Simulation summary

a single Cu adatom on Cu(100) with In in a quarter of its top layer by r²SCAN+rVV10 (remark: this method missed its lab check on metal adatoms; the adatom is metastable, as it's lower once it enters or rearranges the surface; the added element's arrangement is assumed) => adatom binding energy relative to the free atom (negative = bound) -3.220 eV
a single Au adatom on two layers of pseudomorphic Au on Ru(0001) by r²SCAN+rVV10 (remark: this method missed its lab check on metal adatoms; the adatom is metastable, as it's lower once it enters or rearranges the surface; the added element's arrangement is assumed) => adatom binding energy relative to the free atom (negative = bound) -2.634 eV
single Mo adatom on Mo(110) with 25% of the surface-layer atoms replaced by Al by PBEsol (remark: the same calculation in r2SCAN+rVV10 missed its lab check on metal adatoms; the added element's arrangement is assumed) => adatom binding energy relative to the free atom (negative = bound) -5.683 eV
lone Cu atom adsorbed on Ir(111) with both in-plane lattice constants expanded by 1.5% by PBEsol (remark: the same calculation in r2SCAN+rVV10 missed its lab check on metal adatoms) => adatom binding energy relative to the free atom (negative = bound) -3.627 eV
a single Cu adatom on W(110) with Si in a quarter of its top layer by r²SCAN+rVV10 (remark: this method missed its lab check on metal adatoms; the added element's arrangement is assumed) => adatom binding energy relative to the free atom (negative = bound) -3.857 eV